Calculated properties

Task: estimate the hybrid DFT (HSE06) result for a (10$\bar{1}$0) slab of Ni3Sn-type Ti$_{3}$In (5.1 Å film).
Answer: theoretical band gap 0.00 eV

Task: estimate the hybrid DFT (HSE06) result for a (100) slab of HfSnSe$_{2}$Te$_{2}$ (C2/m) (18.6 Å film).
Answer: theoretical band gap 0.00 eV

Q: What does DFT (PBEsol) give for the (010) surface of Ti2Al (Pnma) (9.0 Å film)?
A: The theoretical band gap is 0.00 eV.

Task: estimate the DD-r²SCANH result for sodium hydrosulfide (Pmc2$_{1}$).
Answer: theoretical band gap 6.05 eV

Task: estimate the vdW-DF2 result for the (010) surface of BaLaAgS3 (P21/m) (8.5 Å film).
Answer: theoretical band gap 1.64 eV

Q: What does PBEsol+DMFT give for YFeI (C2/m)?
A: The theoretical band gap is 0.00 eV.

Q: What does M06-SX give for Cd$_{2}$Zn$_{3}$S$_{5}$ (Cm)?
A: The theoretical band gap is 2.71 eV.

Q: What does DFT (r2SCAN) give for a (0001) surface slab of CaY$_{3}$ (about 11 Å thick ({0001} on the underlying hexagonal axes), with La for the outermost Ca)?
A: The theoretical band gap is 0.00 eV.